First-principles data

diamond-cubic Ge in Fd-3m, Te on Ge's site, charge +2 | r2SCAN | Te off-centering distance d_off 0.00 Å